aniline adsorbed on bare Si0.5Ge0.5(100), with buckled dimers (p(2×2)), coverage 0.82 per nm², intact | r2SCAN+rVV10 (remark: one random arrangement of the alloy) | shortest bond from adsorbate N to surface Si: 1.98 Å | largest change in C-N bond length on adsorption: 0.065 Å | largest change in N-H bond length on adsorption: 0.017 Å | largest change in C-C bond length on adsorption: -0.013 Å
Al2O3/GaN(0001), Al atom (bonded to 3 O at 1.68 to 1.73 Å; 2.0 Å from the defect's centre; 4.6 Å into the amorphous Al2O3 from the interface at the Ga face (0001) of GaN) at an O vacancy (charge +2; 4.8 Å into the amorphous Al2O3 from the interface at the Ga face (0001) of GaN) in a stack | PBEsol ΔSCF on HSE06 geometries (remark: atoms' shifts narrowly missed their lab check; one small model of the interface; the glass has partly ordered; includes a wider rearrangement of the stack; a final state kept from drawing electrons into an empty level; the frozen core made Al's shifts 12% off in test molecules; not converged with the cell's size) | core-level Al 2p binding-energy shift (relative to the mean line inside the amorphous Al2O3 without the defect): 1.47 eV | initial-state part of the Al 2p shift (relative to the mean line inside the amorphous Al2O3 without the defect): 1.44 eV
a free-standing (100) film of 6 cation layers cut from rutile (P42/mnm) TiO2, 2×2 cell, with 3 × (O replaced by 2 F) on each face per 54 Å² cell | r2SCAN+rVV10 (remark: not checked against measurements) | mean bond length in cation layer 1 (counted from the surface, mean of both faces): 1.876 Å | mean bond length in cation layer 2 (counted from the surface, mean of both faces): 1.940 Å | mean bond length in cation layer 3 (counted from the surface, mean of both faces): 1.951 Å
HfZrO4 (HZO) (space group Pc, no. 7), Cu at the Hf position, net spin 3 μB at charge +2 and 4 μB at charge +1, in a metastable form at charge +2 | HSE06 (remark: the same atoms are lower as another defect; may be a broken-symmetry spin state; one charge is never the lowest (negative U); the spin is unsure) | mass-weighted displacement ΔQ between the charge states (+2/+1): 3.20 amu^½ Å | largest displacement of an atom between the charge states (+2/+1): 0.16 Å
WCl5 on the Si(100)-(2×1):H surface, one H on every dimer atom, coverage 0.85 per nm², intact | r2SCAN+rVV10 | shortest bond from adsorbate W to surface H: 1.92 Å | largest change in W-Cl bond length on adsorption: 0.057 Å
exchange reaction PtCl2(CO)2(g) + AlI3(g) → PtClI(CO)2(g) + AlClI2(g) | PBE0-D3(BJ)//ωB97X-D3(BJ) (remark: not checked against measurements; the saddle lies below the separated products) | activation enthalpy at 298 K (from separated reactants, singlet path): -70.5 kJ/mol
filled beta-Mn-type Mo3Pd2N, r2SCAN structure | r2SCAN+SOC + Boltzmann transport with a constant mean free path (remark: the same calculation in r2SCAN missed its lab check; the mean Hall coefficient's sign depends on the scattering that is assumed) | ordinary weak-field Hall coefficient at 295 K (negative if electron-like): 5.23 ×10⁻¹⁰ m³/C
gas-phase reaction CH2CHI → CH2CH + I | optB88-vdW//PBE0-D3(BJ) | reaction enthalpy at 298 K: 265.3 kJ/mol
gaseous SnCl3(NEt2), name: trichloro(diethylamido)tin | ωB97M-V//ωB97X-D3(BJ) (remark: not checked against measurements; the ion is at best metastable) | adiabatic ionization energy: 8.12 eV
gas-phase ion-pair formation e⁻ + TiCp → Ti⁺ + Cp⁻ + e⁻ | CCSD(T)//ωB97X-D3(BJ) (remark: not checked against measurements; a ground state's spin is unsure) | thermochemical threshold energy at 0 K: 8.87 eV
zirconium-alloyed rutile TiO2 containing 1 Zr in place of Ti per 8 formula units, (110) film clamped to the lattice of IrO2, space group P1, the ideal rutile cell's axes a ≤ b | PBEsol on r2SCAN+rVV10 geometries (remark: this method missed its lab check; for one orientation of the dopants) | optical permittivity along a: 7.25 | optical permittivity along b: 7.27 | optical permittivity along c: 7.76
MoSi2, step along [1-10] on the (110) surface, C11b structure, unreconstructed, one layer high, from the vicinal (2 2 -1) surface with terraces 15.6 Å wide, second lowest-energy edge termination in PBEsol at midway chemical potentials, whose least coordinated atom is Si with 5 neighbours, stoichiometric | r2SCAN+rVV10 on rescaled PBEsol geometries (remark: this method missed its lab check) | step formation energy per period: 719 meV | step formation energy per length: 158.8 meV/Å
bare Ru(0001) slab, reaction Ru(C6H6)(chd) → C12H13Ru* + H* (by C-H scission; Ru(C6H6)(chd) = (benzene)(1,3-cyclohexadiene)ruthenium) at a full inhibitor layer of butanethiol (bound by BuSH → C4H9S* + ½ H2; 5.7 per nm²), less one molecule per cell,, 1.57 nm² cell, gas at 10 Pa | transition-state theory on optB88-vdW//r2SCAN+rVV10 (remark: not checked against measurements; an unconfirmed saddle; with estimated vibrations) | Arrhenius activation energy of the reaction from the adsorbed state (250 °C): 1.50 eV | log10 of the rate constant of the reaction from the adsorbed state in s⁻¹ (250 °C): -1.6 | log10 of the reverse rate constant in s⁻¹ (250 °C): 5.5 | log10 of the reaction probability per collision (250 °C): -12.5
Cu(100) (clean surface), C atom (bonded to 3 H and C) of intact adsorbed EtOH, coverage 0.99 per nm² | r2SCAN on r2SCAN+rVV10 geometries | Bader charge of C (ground state): 0.05 e
H-covered (000-1) surface of the 4H polytype of SiC, with bilayer steps, reaction NH3(g) + H* → NH2* + H2(g) (exchange with a surface group; the two bonds swap partners) at a surface Si atom at a step's edge, 2.62 nm² cell | transition-state theory on HSE06-D3(BJ)//r2SCAN+rVV10 (remark: not checked against measurements) | log10 of the rate of crossing the barrier in s⁻¹ (from the gas at 1 Torr, per free site, 1100 °C): -4.7 | log10 of the rate of crossing the barrier in s⁻¹ (from the gas at 1 Torr, per free site, 1350 °C): -3.2 | log10 of the rate of crossing the barrier in s⁻¹ (from the gas at 1 Torr, per free site, 1600 °C): -2.2
fragmentation of a free MgH molecule into Mg⁺ + H⁻ by inelastic electron scattering | PBE0-D3(BJ)//ωB97X-D3(BJ) (remark: not checked against measurements) | thermochemical threshold energy at 0 K: 8.30 eV